At the r²SCAN+rVV10 level, the reaction NH3(g) → NH2* + H* (dissociative adsorption; NH2 goes to the In atom and H to the N atom) at two bonded surface atoms (bare In and bare N) on clean GaN(10-10) (1.32 nm² cell) shows a transition-state interatomic distance of the N–In bond made in the reaction of 2.18 Å, a transition-state interatomic distance of the H–N bond made in the reaction of 1.40 Å, a d(N–H) at the TS (bond cleaved) of 1.26 Å and a lower bound on ν‡ (imaginary mode, absolute value) of 1309 cm-1.